Computed values

[r²SCAN] Pd13Si2 (P-1): volume = 15 A^3/atom
[HSE06+D3] W3O7(PO4)F (P1): volume = 14 A^3/atom
[r²SCAN] rhombohedral Sc7Hg4B12 (R-3m): volume = 13 A^3/atom
[r²SCAN] tetragonal FeGa2 (P4/mmm): volume = 16 A^3/atom
[r²SCAN] X1-lanthanum oxyorthosilicate: volume = 15 A^3/atom
[r2SCAN+rVV10] orthorhombic ordered CdSe0.25S0.75 (Pmn21): volume = 26 A^3/atom
[r²SCAN] Hf2O3S (P21/c): volume = 13 A^3/atom
[r2SCAN+rVV10] orthorhombic Y5GaS4 (Cmcm): volume = 21 A^3/atom